Simulation summary

1. gaseous W(NtBu)2, name: bis(tert-butylimido)tungsten: ωB97X-D3(BJ) energy of zero-point vibrations 6.944 eV
2. gaseous VF5⁺, doublet, cation of: vanadium pentafluoride: ωB97X-D3(BJ) energy of zero-point vibrations 0.320 eV, lowest normal-mode frequency (harmonic) 39 cm⁻¹, highest harmonic frequency 950 cm⁻¹
3. gaseous SF2Cl⁺, singlet, cation of: chlorodifluorosulfur: ωB97X-D3(BJ) energy of zero-point vibrations 0.226 eV
4. gaseous Te(SiMe3)F⁺, doublet, cation of: fluoro(trimethylsilyl)tellurium: ωB97X-D3(BJ) energy of zero-point vibrations 3.105 eV
5. gaseous TiF4(PMe3), name: tetrafluoro(trimethylphosphine)titanium: ωB97X-D3(BJ) energy of zero-point vibrations 3.396 eV
6. gaseous TaCl4(OMe)⁺, doublet, cation of: tetrachloro(methoxo)tantalum: ωB97X-D3(BJ) energy of zero-point vibrations 1.296 eV
7. gaseous Sb(SiMe3)3⁺, doublet, cation of: tris(trimethylsilyl)antimony: ωB97X-D3(BJ) energy of zero-point vibrations 9.197 eV
8. gaseous RuCl2Br2, name: dibromodichlororuthenium: ωB97X-D3(BJ) energy of zero-point vibrations 0.120 eV, lowest normal-mode frequency (harmonic) 68 cm⁻¹, highest harmonic frequency 458 cm⁻¹
9. gaseous Si(OH)(OMe)2, name: hydroxodimethoxosilicon: ωB97X-D3(BJ) energy of zero-point vibrations 2.708 eV
10. gaseous WCl5(OH)⁺, doublet, cation of: pentachloro(hydroxo)tungsten: ωB97X-D3(BJ) energy of zero-point vibrations 0.563 eV, lowest normal-mode frequency (harmonic) 46 cm⁻¹, highest harmonic frequency 3819 cm⁻¹
11. gaseous Hf(NMe2)(OMe)⁻, doublet, anion of: (dimethylamido)(methoxo)hafnium: ωB97X-D3(BJ) (remark: more diffuse functions might bind the anion more) energy of zero-point vibrations 3.291 eV
12. gaseous AlH(iBu)⁻, singlet, anion of: hydrido(isobutyl)aluminium: ωB97X-D3(BJ) energy of zero-point vibrations 3.404 eV
13. gaseous AlHMeCl⁺, doublet, cation of: chlorohydrido(methyl)aluminium: ωB97X-D3(BJ) energy of zero-point vibrations 1.129 eV, lowest normal-mode frequency (harmonic) 58 cm⁻¹, highest harmonic frequency 3250 cm⁻¹
14. gaseous NCl3⁺, doublet, cation of: nitrogen trichloride: ωB97X-D3(BJ) energy of zero-point vibrations 0.198 eV
15. gaseous OPh⁻, singlet, anion of: phenoxyl radical: ωB97X-D3(BJ) energy of zero-point vibrations 2.472 eV
16. gaseous HfF3(NH2)⁻, doublet, anion of: amidotrifluorohafnium: ωB97X-D3(BJ) energy of zero-point vibrations 0.803 eV, lowest normal-mode frequency (harmonic) 76 cm⁻¹, highest harmonic frequency 3676 cm⁻¹
17. gaseous Mo(CO)(CNMe)⁻, doublet, anion of: carbonyl(methyl isocyanide)molybdenum: ωB97X-D3(BJ) energy of zero-point vibrations 1.483 eV
18. gaseous Ga(OMe)2⁻, singlet, anion of: dimethoxogallium: ωB97X-D3(BJ) energy of zero-point vibrations 2.206 eV
19. gaseous Ir(CO)(NH3)⁻, singlet, anion of: ammine(carbonyl)iridium: ωB97X-D3(BJ) energy of zero-point vibrations 1.242 eV, lowest normal-mode frequency (harmonic) 88 cm⁻¹, highest harmonic frequency 3592 cm⁻¹
20. gaseous MgI⁺, singlet, cation of: magnesium monoiodide: ωB97X-D3(BJ) energy of zero-point vibrations 0.026 eV, harmonic wave number ν̃_harm 413 cm⁻¹
21. gaseous In(hfac)⁺, doublet, cation of: (hexafluoroacetylacetonato)indium: ωB97X-D3(BJ) energy of zero-point vibrations 1.772 eV
22. gaseous InMe2(NMe3)⁺, singlet, cation of: dimethyl(trimethylamine)indium: ωB97X-D3(BJ) energy of zero-point vibrations 5.341 eV
23. gaseous CH2SH⁺, singlet, cation of: sulfanylmethyl radical: ωB97X-D3(BJ) energy of zero-point vibrations 0.968 eV, lowest normal-mode frequency (harmonic) 849 cm⁻¹, highest harmonic frequency 3270 cm⁻¹
24. gaseous Ni(CO)3(thf)⁺, doublet, cation of: tricarbonyl(tetrahydrofuran)nickel: ωB97X-D3(BJ) energy of zero-point vibrations 3.873 eV